BaPd(PO₄)₂ (C2/m, monoclinic), nitrogen on the oxygen site (N_O), Wyckoff 8j, x = 0.01, y = 0.26, z = 0.31 / r²SCAN with HSE06 band edges / unpaired-electron count n_unp at a net charge of +1: 0.00 / unpaired-electron count n_unp at a net charge of 0: 1 / unpaired-electron count n_unp at a net charge of -1: 0.00